First-principles data

Calculations on Ca2HgZnS4 (space group I-42m) with HSE06 yield a calculated smallest valence-to-conduction band separation at the same k-point of 2.66 eV.
With HSE06, we obtain for olivine-type Ca2GeO4 a calculated smallest valence-to-conduction band separation at the same k-point of 5.56 eV and a calculated E_g^SOC of 5.46 eV.
Calculations on Sr2SmNbO6 (space group P2_1/c, no. 14) with HSE06 (remark: 4f levels left out) yield a calculated smallest valence-to-conduction band separation at the same k-point of 4.96 eV and a calculated E_g^SOC of 4.83 eV.
Calculations on KNiSbO4 (space group Cm, no. 8) with r²SCAN+U yield a calculated smallest valence-to-conduction band separation at the same k-point of 2.27 eV.
Calculations on Ca2BiCrO6 (space group Cmc2_1, no. 36) with HSE06 yield a calculated smallest valence-to-conduction band separation at the same k-point of 2.47 eV.
Calculations on Ca4B6O13 (space group I-43m, no. 217) with HSE06 yield a calculated smallest valence-to-conduction band separation at the same k-point of 6.87 eV.
With HSE06, we obtain for SrCa4O5 (space group C2/m, no. 12) a calculated smallest valence-to-conduction band separation at the same k-point of 5.48 eV and a calculated E_g^SOC of 5.14 eV.
With HSEsol, we obtain for SrCu2O2 (space group I4_1/amd, no. 141) a calculated smallest valence-to-conduction band separation at the same k-point of 3.09 eV, a calculated E_g^SOC of 3.04 eV, a volumetric mass density of 5.76 g/cm³ and an energy relative to competing phases of 0 meV per atom. Measurements on it find a band gap of 3.2 eV (p-type), a band gap of 3.3 eV (298 K) and a density of 5.51 g/cm³ (single crystal, direct density measurement).
Calculations on Mg2NbN3 (space group P2_1/c, no. 14) with HSE06 yield a calculated smallest valence-to-conduction band separation at the same k-point of 2.21 eV and a calculated E_g^SOC of 2.21 eV.
With HSE06, we obtain for RbYMnTe3 (space group Cmcm, no. 63) a calculated smallest valence-to-conduction band separation at the same k-point of 2.32 eV.
With HSE06, we obtain for Sc3MoN4 (space group P2/c, no. 13) a calculated smallest valence-to-conduction band separation at the same k-point of 1.45 eV, a volumetric mass density of 5.49 g/cm³ and an energy relative to competing phases of -11 meV per atom.
Calculations on Ge2Te3 (space group C2/m, no. 12) with HSE06 yield a calculated smallest valence-to-conduction band separation at the same k-point of 1.32 eV.
With HSE06, we obtain for AgZnInTe3 (space group C222, no. 21) a calculated smallest valence-to-conduction band separation at the same k-point of 1.02 eV and a calculated E_g^SOC of 0.79 eV.
Calculations on LaPdSbO6 (space group P312, no. 149) with HSE06 yield a calculated smallest valence-to-conduction band separation at the same k-point of 3.56 eV and a calculated E_g^SOC of 3.50 eV.
Calculations on RbAg3Te2 (space group C2/m, no. 12) with r²SCANh yield a calculated smallest valence-to-conduction band separation at the same k-point of 1.18 eV, a calculated E_g^SOC of 1.05 eV, a volumetric mass density of 6.31 g/cm³ and an energy relative to competing phases of -17 meV per atom.
Calculations on La2Zn2O5 (space group C2/c, no. 15) with HSE06 yield a calculated smallest valence-to-conduction band separation at the same k-point of 4.09 eV and a calculated E_g^SOC of 4.09 eV.
Calculations on BaSnS3 (space group Pnma, no. 62) with HSE06 yield a calculated smallest valence-to-conduction band separation at the same k-point of 1.96 eV and a calculated E_g^SOC of 1.72 eV.
With HSE06, we obtain for HfSnO4 (space group P2/c, no. 13) a calculated smallest valence-to-conduction band separation at the same k-point of 5.25 eV.
Calculations on Cu2In2TeS3 (space group C2, no. 5) with HSE06 yield a calculated smallest valence-to-conduction band separation at the same k-point of 1.04 eV and a calculated E_g^SOC of 0.99 eV.
Calculations on BiSbSeBr (space group R-3m) with HSE06 yield a calculated smallest valence-to-conduction band separation at the same k-point of 0.53 eV and a calculated E_g^SOC of 0.00 eV.
With HSE06, we obtain for ZrF4 (space group P2_1/c, no. 14) a calculated smallest valence-to-conduction band separation at the same k-point of 7.88 eV and a calculated E_g^SOC of 7.83 eV.
Calculations on Ca3Zr2O7 (space group Cmc2_1, no. 36) with HSE06 yield a calculated smallest valence-to-conduction band separation at the same k-point of 5.76 eV.
With HSE06, we obtain for thortveitite-type Mg2As2O7 a calculated smallest valence-to-conduction band separation at the same k-point of 5.58 eV, a calculated E_g^SOC of 5.58 eV, a volumetric mass density of 3.96 g/cm³ and an energy relative to competing phases of -4 meV per atom. Experiment gives it a density of 3.982 g/cm³ (thortveitite type, directly measured density).
Calculations on AgHg2AlTe4 (space group I-42m, no. 121) with HSE06 yield a calculated smallest valence-to-conduction band separation at the same k-point of 0.97 eV.